Computed values

Compound, Space group, Case, Method, Remark, Result
Si_S in free-standing monolayer 1T-PtS2, -, -, hybrid DFT (HSE06), the same atoms are lower as another defect; such values missed their lab check, trap level E_t − E_v (0/−1) 1.98 eV; trap depth E_c − E_t (0/−1) 0.71 eV; position of the 0/-1 defect transition level relative to E_vac -5.04 eV
added Ti atom in a-LaAlO3, -, mean over cells' lowest sites, PBEsol on r2SCAN geometries, not checked against measurements; a learned potential made the glass, trap level E_t − E_v (+4/+3) 2.50 eV; trap level E_t − E_v (+3/+2) 3.03 eV
C on S's site beside C on S's site in the same plane in free-standing monolayer 2H-WS2, -, -, dielectric-dependent range-separated hybrid r2SCAN, such values missed their lab check, trap level E_t − E_v (0/−1) 1.58 eV; trap depth E_c − E_t (0/−1) 1.35 eV; position of the 0/-1 defect transition level relative to E_vac -4.85 eV
cubic Zn4SeS3, P-43m, "N in an interstitial position, an ordered alloy", hybrid DFT (HSE06), a lower state may be missing; the host's gap may be too narrow; this method missed its lab check, trap level E_t − E_v (+1/0) 0.95 eV; trap depth E_c − E_t (+1/0) 2.09 eV; trap level E_t − E_v (0/−1) 2.09 eV; trap depth E_c − E_t (0/−1) 0.95 eV
stibnite Sb2S3, Pnma, interstitial B, DD-RSH-CAM, a lower state may be missing; this method missed its lab check, trap level E_t − E_v (+3/+1) 0.85 eV; trap depth E_c − E_t (+3/+1) 0.97 eV; trap level E_t − E_v (+1/−1) 1.49 eV; trap depth E_c − E_t (+1/−1) 0.32 eV
4H-SiC, P63mc, "P on C's site next to P on Si's site, on the hexagonal site of C and the quasi-cubic site of Si, net spin 0 μB at charge +2 and 1 μB at charge +1", DFT (r2SCAN), one charge is never the lowest (negative U); the pair isn't bound at some charges; this method missed its lab check, trap level E_t − E_v (+2/+1) 2.01 eV; trap depth E_c − E_t (+2/+1) 0.59 eV
Mg3CdTe4, P-43m, "Y on Mg's site, an ordered alloy", r2SCAN+rVV10 with HSE06 band edges, "the carriers may be the host's own; spin-orbit coupling matters here, and is left out; less sure for a partly filled d or f shell; the host's gap may be too narrow; this method missed its lab check", trap level E_t − E_v (+1/−1) 2.49 eV; trap depth E_c − E_t (+1/−1) 0.26 eV
Ga7AlAs8, F-43m, "Rh on Ga's site, an ordered alloy, on the 4a site with 4 As neighbours at a mean 2.46 Å", DD-RSH-CAM, "spin-orbit coupling matters here, and is left out; less sure for a partly filled d or f shell; a charge may not be stable", trap level E_t − E_v (+2/+1) 0.00 eV; trap depth E_c − E_t (+2/+1) 1.71 eV; trap level E_t − E_v (+1/0) 0.59 eV; trap depth E_c − E_t (+1/0) 1.12 eV; trap level E_t − E_v (0/−1) 0.82 eV; trap depth E_c − E_t (0/−1) 0.89 eV